formula & symmetry & case & theory & remark & result \\
\hline
Sc4InB2S & P-6m2 & - & DFT (LDA) & - & DOS within ~0.2 eV of EF 0.764 states/eV per atom \\
Mg2Hf2AsP3 & Pm & at 6 GPa & DFT-r2SCAN & - & DOS within ~0.2 eV of EF 0.141 states/eV per atom \\
Cu3 Ir1 Mg2 & R-3m & - & DFT-PBEsol & - & DOS within ~0.2 eV of EF 0.432 states/eV per atom; Hill-averaged shear modulus GH 55.37 GPa; isotropic Young's modulus in the Voigt–Reuss–Hill (VRH) scheme 145.7 GPa; single-crystal elastic constant C11 209.8 GPa; single-crystal elastic constant C12 83.70 GPa; single-crystal elastic constant C13 90.92 GPa \\
Ti1 W1 & P4/nmm & - & DFT-r2SCAN & - & DOS within ~0.2 eV of EF 1.336 states/eV per atom; average vF 3.317 10⁵ m/s; Hill-averaged shear modulus GH 68.90 GPa; isotropic Young's modulus in the Voigt–Reuss–Hill (VRH) scheme 183.7 GPa; single-crystal elastic constant C11 335.5 GPa; single-crystal elastic constant C12 116.1 GPa \\
Ir2 Nb3 V3 & R32 & - & DFT-r2SCAN & doubtful: the average over energy may be far from the value at the Fermi level itself, and can even change the other way & DOS within ~0.2 eV of EF 0.603 states/eV per atom \\
MgScV2N & P4/mmm & - & DFT-r2SCAN & - & DOS within ~0.2 eV of EF 0.785 states/eV per atom; free-carrier plasma energy averaged over all directions 3.084 eV; intraband plasma frequency ωp (E ∥ ab) 2.594 eV; ħω_p,c 3.882 eV; orientationally averaged ρλ figure of merit 15.06 10⁻¹⁶ Ω m²; basal-plane ρλ 18.82 10⁻¹⁶ Ω m² \\
Ag1 Ge1 Zn1 & F-43m & - & DFT-PBEsol & - & DOS within ~0.2 eV of EF 0.330 states/eV per atom; average vF 10.81 10⁵ m/s; free-carrier plasma energy averaged over all directions 7.566 eV; orientationally averaged ρλ figure of merit 9.719 10⁻¹⁶ Ω m² \\
Cu3O & P-31m & at 12 GPa & DFT-r2SCAN & - & DOS within ~0.2 eV of EF 0.198 states/eV per atom \\
Cu2 Sn1 Te3 & Imm2 & (010) in-plane biaxial strain of +2% & DFT-r2SCAN & - & DOS within ~0.2 eV of EF 0.121 states/eV per atom; energy relative to the unstrained structure 6.870 meV/atom; mean in-plane stress (negative in compression) 1.864 GPa \\
Cd2 Ra1 Sb2 & P-3m1 & at 4 GPa & DFT (LDA) & - & DOS within ~0.2 eV of EF 0.037 states/eV per atom \\
Pd2 W1 & Immm & - & DFT-PBEsol & - & DOS within ~0.2 eV of EF 0.571 states/eV per atom; average vF 4.981 10⁵ m/s; Hill-averaged shear modulus GH 122.3 GPa; isotropic Young's modulus in the Voigt–Reuss–Hill (VRH) scheme 319.0 GPa; free-carrier plasma energy averaged over all directions 5.417 eV; orientationally averaged ρλ figure of merit 9.743 10⁻¹⁶ Ω m² \\
Ag1 Lu2 Sn1 & Fm-3m & using the Y2AgSn cell parameters & DFT-r2SCAN & - & DOS within ~0.2 eV of EF 0.867 states/eV per atom; average vF 3.866 10⁵ m/s; free-carrier plasma energy averaged over all directions 4.156 eV; orientationally averaged ρλ figure of merit 13.48 10⁻¹⁶ Ω m² \\
Cd4 Hg1 O5 & I4/m & - & BLYP & - & DOS within ~0.2 eV of EF 0.159 states/eV per atom \\
Fe1 K1 Lu2 S6 & R-3 & - & DFT-r2SCAN & - & DOS within ~0.2 eV of EF 0.262 states/eV per atom; spin polarization near EF -27.61 %; maximum local spin moment 2.801 μ_B \\
Au1 Ni2 Sn1 & Cmcm & - & DFT (LDA) & - & DOS within ~0.2 eV of EF 0.551 states/eV per atom \\
Al1 Hf1 Ir2 Y1 & I-4m2 & using the YTiIr2Al cell parameters & DFT-HSE06 & - & DOS within ~0.2 eV of EF 0.529 states/eV per atom \\
Ga2 La3 & I4/mmm & - & r2SCAN+SOC & - & DOS within ~0.2 eV of EF 1.082 states/eV per atom \\
LaBiRuAlO6 & R3 & at 3 GPa & r2SCAN+D3(BJ) & - & DOS within ~0.2 eV of EF 0.400 states/eV per atom; spin polarization near EF -99.88 %; maximum local spin moment 0.645 μ_B \\
Nb1 Ni2 Ti1 Zn2 & P-3m1 & [1-100] axis strained uniaxially by +1% & r2SCAN+rVV10 & - & DOS within ~0.2 eV of EF 0.415 states/eV per atom; energy relative to the unstrained structure 0.947 meV/atom; uniaxial stress σ (positive in tension) 2.344 GPa \\
Cu1 Rh1 Ta1 Zn1 & I-4m2 & - & r2SCAN+rVV10 & - & DOS within ~0.2 eV of EF 0.968 states/eV per atom; average vF 1.741 10⁵ m/s \\
Ta3Se2 & I4/mmm & - & DFT-HSE06 & - & DOS within ~0.2 eV of EF 0.352 states/eV per atom \\
Cr3Si & Pm-3n & - & AM05 & - & DOS within ~0.2 eV of EF 0.677 states/eV per atom \\
Au1 Ge2 La1 & R-3m & - & r2SCAN+rVV10 & - & DOS within ~0.2 eV of EF 0.207 states/eV per atom; average vF 5.814 10⁵ m/s; orientationally averaged ρλ figure of merit 36.19 10⁻¹⁶ Ω m²; basal-plane ρλ 32.87 10⁻¹⁶ Ω m²; ρλ along the c-axis 45.33 10⁻¹⁶ Ω m² \\
Ag1 Cu4 Li5 & Cmmm & -2.25% [100] uniaxial strain, lateral dimensions fixed & r2SCAN+rVV10 & - & DOS within ~0.2 eV of EF 0.290 states/eV per atom \\